Computed values

Crystal & Space group & Case & Theory & Remark & Result \\
\hline
ScHf$_{2}$NbC$_{3}$N & R3m, rhombohedral & - & r2SCAN & - & D$_{calc}$ 9.50 g/cm^3; decomposition energy (negative if stable) 25 meV per atom; cohesive energy 7.61 eV atom⁻¹; electronic DOS g(E$_{F}$) 0.16 per eV per atom \\
ordered Ba$_{0.5}$Ca$_{0.5}$Te & R$\bar{3}$m, rhombohedral & - & r2SCAN+rVV10 & - & total magnetic moment per atom 0.00 μB/atom \\
Y5Si4 & Pnma & - & LDA & - & bulk elastic modulus 85 GPa \\
NaCaBiMoO6 & Pna21, orthorhombic & (100) face & r2SCAN & - & valence band maximum below the vacuum level 6.74 eV \\
LiSn$_{2}$Te$_{3}$(0001) & R$\bar{3}$m, rhombohedral & - & r2SCAN+rVV10 & - & work function 5.15 eV \\
V$_{3}$B$_{4}$(015) & Immm, orthorhombic & - & r2SCAN & - & surface energy 3.31 J m⁻² \\
Na$_{3}$SbO(1$\bar{1}$0) & P$\bar{1}$, triclinic & - & r2SCAN & perhaps lowered by a distortion & surface energy 0.41 J m⁻² \\
CaBeSi2S6 & P1 & - & r2SCAN+rVV10 & - & D$_{calc}$ 2.43 g/cm^3; decomposition energy (negative if stable) 87 meV per atom; cohesive energy 4.54 eV atom⁻¹ \\